First-principles data

Calculations on AsClCu2O4 (P21/m) with r2SCAN meta-GGA yield a hydrostatic pressure coefficient of the energy gap of -70.1 meV/GPa, a calculated derivative of the band gap with respect to ln V of 4.37 eV, a calculated direct band gap deformation potential ∂Eg,dir/∂ln V of 4.26 eV, a d(log moment)/d(log volume) of 0.16 and a bulk modulus B of 62.3 GPa.

Calculations on GeMg3N4Sr (Cm) with r2SCAN shifted to the HSE06 gap yield a refractive index in the long-wavelength limit of 2.21, a high-frequency dielectric constant of 4.88, a real part of the complex refractive index at 589 nm of 2.32, an optical anisotropy Δn in the long-wavelength limit of 0.024, a Δn(589 nm) of 0.041 and a threshold energy for direct absorption of 1 per micrometer of 2.74 eV.

With r2SCAN meta-GGA, we obtain for GaHf2Si (P21/m) a volume of 18 Å3/atom.

With r2SCAN meta-GGA, we obtain for NiRh2Cu (P4mm) an orbital-resolved DOS at EF for Ni 3d (eV⁻¹ per Ni atom) of 0.93, an orbital-resolved DOS at EF for Rh 4d (eV⁻¹ per Rh atom) of 1.37 and an orbital-resolved DOS at EF for Cu 3d (eV⁻¹ per Cu atom) of 0.28.

Calculations on O3PtRa (P63mc) with r2SCAN shifted to the HSE06 gap yield an index of refraction at 589 nm for light polarized perpendicular to the c-axis of 2.13 and a refractive index n in the crystallographic c direction at λ = 589 nm of 2.43.

Calculations on Ni2ScTh2 (P4/mbm) with r2SCAN meta-GGA yield a ħω_p of 3.45 eV, a r.m.s. Fermi speed of 3.44 ×10⁵ m/s, a product of electrical resistivity ρ and carrier mean free path λ of 15.4 ×10⁻¹⁶ Ω m², a smallest principal plasma frequency of 2.99 eV, a highest plasma frequency ωp in any direction of 4.21 eV and a ρλ product along the best axis of 11.0 ×10⁻¹⁶ Ω m².

Calculations on PRh2Sr2 (C2/c) with r2SCAN meta-GGA yield a nearest-neighbour Rh–P distance of 2.34 Å and a nearest-neighbour Sr–Rh distance of 3.07 Å.

With r2SCAN meta-GGA, we obtain for HgNa2O6Pu (Pnnm) a magnetic moment on the mercury atom of 0.05 μ_B and a magnetic moment on the plutonium atom of 1.01 μ_B.

With r2SCAN meta-GGA, we obtain for GaIr2Ni (P4/mmm) a volume of 13 Å3/atom.

Calculations on O9P2Pb4 (P21/c) with r2SCAN shifted to the HSE06 gap yield a threshold energy for direct absorption of 1 per micrometer of 4.64 eV, a calculated onset–gap separation (E_onset − E_gap) of 0.23 eV, a threshold energy for direct absorption of 10 per micrometer of 4.78 eV, an absorption coefficient at 589 nm from direct transitions of 0.00 per μm and a theoretical maximum power conversion efficiency of a 0.5 μm thick solar cell from direct absorption of 0.0 %.

With r2SCAN+U, we obtain for MnCr2VO6 (P1) a hydrostatic pressure coefficient of the energy gap of -14.7 meV/GPa, a calculated derivative of the band gap with respect to ln V of 3.02 eV, a calculated direct band gap deformation potential ∂Eg,dir/∂ln V of 3.38 eV, a d(log moment)/d(log volume) of 0.20 and a bulk modulus B of 205 GPa.

Calculations on AgBr8Cs3Mg2 (P-3m1) with r2SCAN+rVV10 yield a conduction-band density-of-states effective mass of 0.42 m₀, an effective conduction band density of states (300 K) of 6.7e+18 per cm³, an energy separation to the next conduction band of 1.58 eV, an effective mass (holes) of 4.5 m₀, a mh* (DOS) of 9.8 m₀ and an effective density of states in the valence band at room temperature of 7.7e+20 per cm³.